DFT results

We ran DFT-r2SCAN on Ca₃Pd₇Si₄ (C2/m, monoclinic) and found that its volume per atom is 17 Å³ per atom.